{"compound": "Ru(0001) surface with a 1/4 ML p(2×2) oxygen adlayer in hcp hollow sites", "system": "surface Ru atom (bonded to O and 9 Ru, and to Br of the adsorbate; 1.1 Å below the adsorbate-free surface's top heavy atom; one of 3 alike) beside reacted TiBr4 (split into Br3Ti (on O and Ru) and Br (on Ru)), coverage = 0.99/nm2", "method": "r²SCAN ΔSCF on r²SCAN+rVV10 geometries", "remark": "its lab check passed, but had no case like this; other products may be lower", "Ru 3d5/2 core-level binding energy (CLBE, Fermi-level reference, aligned to one measured peak) [eV]": 280.19, "ΔBE(Ru 3d5/2) vs. the substrate peak [eV]": 0.19, "Ru 3d5/2 CLS in the initial-state approximation, relative to the substrate peak [eV]": 0.24, "Ru 3d5/2 core-level shift from the substrate line (final-state part only) [eV]": -0.05}